DFT results

clean Si(001)-2×1 with rebonded SB steps, reaction C2H2(g) → C2H2* (addition to dangling bonds; one C atom bonds to each site) at two neighbouring rebonded atoms at a step's foot (bare Si and bare Si), 4.73 nm² cell | HSE06-D3(BJ)//r2SCAN+rVV10 (remark: not checked against measurements; a structure isn't fully relaxed; the steps were kept buckled, though a level form with spins is lower in some methods; the surface has already gained unpaired spins) | reactant adsorption energy (negative if bound): -3.10 eV
chlorinated alpha-Al₂O₃(0001), terminal Cl at 5.1 per nm² and bridging OH at 5.1 per nm², reaction O-H* + AlCl3 → O-AlCl2* + HCl (first ligand exchange), calculated in a cell of 1.37 square nanometers | HSE06-D3(BJ)//r2SCAN+rVV10 (remark: not checked against measurements) | E_ads before reaction (negative = bound): -0.86 eV | net energy change from isolated reactants to isolated products: -0.35 eV | E(adsorbed products before desorption) − E(separated reactants): -0.52 eV | desorption energy of the gaseous byproduct: 0.17 eV
Ge(110), with one F on each top Ge atom, etch step (*Ge)(*GeF)GeF2 + HF(g) → (*GeF)GeF3 + *GeH (HF breaking the Ge-Ge back bond; once the site has reacted with 1 F2), 1.36 nm² cell | rev-vdW-DF2//r2SCAN+rVV10 (remark: not checked against measurements) | E_ads of the reactant (negative if bound): -0.38 eV | reaction energy from separated reactants to product: -0.32 eV | reaction energy at the most favourable site found (product relative to separated reactants): -0.55 eV
amorphous Si3N4 with 4.3 NH2 and 4.3 NH per nm², etch step (*N)2(*NH)Si(NH2) + H2O(g) → (*N)2(*NH)Si(OH) + NH3(g) (H2O replacing NH2), at the Si that starts bonded to N at 1.71, N at 1.71, N at 1.81 and N at 1.85 Å, whose 1.71 Å bond breaks, 1.16 nm² cell | r2SCAN+rVV10 (remark: not checked against measurements; one patch of a glass that a learned potential made; one site of one small amorphous model; the surface is metastable, as it has a lower form) | E_ads of the reactant (negative if bound): -0.73 eV
(101) surface of α-cristobalite SiO₂ with 4.9 Q³ silanols per nm², reaction Ge-O-H* + SiH3(NiPr2) → Ge-O-SiH3* + HNiPr2 (next cycle's ligand exchange; following O-H* + GeCl4 → O-GeCl3* + HCl and then O-GeCl3* + H2O → O-GeCl2(OH)* + HCl and then O-GeCl2(OH)* + H2O → O-GeCl(OH)2* + HCl and then O-GeCl(OH)2* + H2O → O-Ge(OH)3* + HCl; the grafted Ge is bonded to one O of the surface), calculated in a cell of 1.63 square nanometers | rev-vdW-DF2//r2SCAN+rVV10 (remark: not checked against measurements) | E_ads before reaction (negative = bound): -0.92 eV | net energy change from isolated reactants to isolated products: -0.44 eV | ΔE_rxn (separated reactants → separated products, best site found): -0.70 eV | E(adsorbed products before desorption) − E(separated reactants): -1.06 eV | desorption energy of the gaseous byproduct: 0.62 eV
monoclinic ZrO₂(1̄11) ALD starting surface with 4.5 bridging hydroxyls (OH) per nm², reaction O-H* + Ta(NtBu)(NEt2)3 → O-Ta(NtBu)(NEt2)2* + HNEt2 (first ligand exchange), cell cross-section 1.33 nm² parallel to the surface | HSE06-D3(BJ)//r2SCAN+rVV10 (remark: not checked against measurements) | reactant adsorption energy (negative if bound): -1.83 eV | E(separated products) − E(separated reactants): -2.64 eV | reaction energy ΔE, separated reactants → separated products, at the most favorable site found: -3.06 eV | energy of reaction from isolated reactants to adsorbed products, before any product desorbs: -2.91 eV | desorption energy E_des (gaseous product): 0.27 eV
adsorbate-free Al(111), reaction SiHMe3 → SiMe3* + H* (dissociative adsorption), cell cross-section 1.10 nm² parallel to the surface | RPBE//r2SCAN+rVV10 (remark: not checked against measurements) | reactant adsorption energy (negative if bound): 0.17 eV | reaction energy relative to the separated reactants: 0.86 eV
hydroxylated bixbyite In₂O₃(111) (3.4 bridging OH nm⁻²), reaction O-Sn(tBu)(NMe2)2* + H2O → O-Sn(tBu)(NMe2)(OH)* + HNMe2 (co-reactant's ligand exchange; following O-H* + Sn(tBu)(NMe2)3 → O-Sn(tBu)(NMe2)2* + HNMe2; the grafted Sn is bonded to one O of the surface), cell cross-section 1.78 nm² parallel to the surface | HSE06-D3(BJ)//r2SCAN+rVV10 (remark: not checked against measurements) | reactant adsorption energy (negative if bound): -0.75 eV | E(separated products) − E(separated reactants): 0.19 eV | reaction energy ΔE, separated reactants → separated products, at the most favorable site found: -0.16 eV | energy of reaction from isolated reactants to adsorbed products, before any product desorbs: -0.08 eV | desorption energy E_des (gaseous product): 0.28 eV
H-passivated GaN(0001), except at the reaction site, reaction H2O(g) + Cl* → OH* + HCl(g) (exchange with a surface group; the molecule's H atom bonds to the surface group's Cl atom, and the rest of the molecule stays on the surface) at a surface Ga atom, three out of four top-layer atoms carry H, as does an Ga next to the site, 1.05 nm² simulation cell | HSE06-D3(BJ)//r2SCAN+rVV10 (remark: not checked against measurements) | reactant adsorption energy (negative if bound): -1.56 eV | E(separated products) − E(separated reactants): 0.96 eV
hydroxylated anatase-phase TiO₂ (001), terminal OH site density 4.7 per nm², reaction O-H* + Ti(OMe)4 → O-Ti(OMe)3* + MeOH (first ligand exchange), cell cross-section 1.28 nm² parallel to the surface | ωB97M-V//r2SCAN+rVV10 (remark: not checked against measurements) | reactant adsorption energy (negative if bound): -2.38 eV | E(separated products) − E(separated reactants): -1.22 eV | reaction energy ΔE, separated reactants → separated products, at the most favorable site found: -1.48 eV | energy of reaction from isolated reactants to adsorbed products, before any product desorbs: -1.53 eV | desorption energy E_des (gaseous product): 0.31 eV
(110) MgF₂ surface, ligand transfer F* + B(CH3)3 → CH3* + BF(CH3)2, which hands CH3 to a top Mg atom (originally bonded to 5 F), simulation cell with a 1.58 nm² cross-section parallel to the surface | rev-vdW-DF2//r2SCAN+rVV10 (remark: not checked against measurements) | reactant adsorption energy before reaction (negative means binding): -0.62 eV | energy of reaction from the isolated reactants to the adsorbed products, without desorption: 1.32 eV | reaction energy ΔE = E(separated products) − E(separated reactants), lowest-energy surface structure found: 1.89 eV
clean (101̄0) facet of wurtzite-structure ZnO, ligand transfer O* + GeF4 → O-GeF3* + F*, which hands F to a top Zn atom (originally bonded to 3 O), simulation cell with a 1.34 nm² cross-section parallel to the surface | r2SCAN+rVV10 (remark: not checked against measurements) | reactant adsorption energy before reaction (negative means binding): -2.58 eV | reaction energy from the separated reactants to the product: -2.31 eV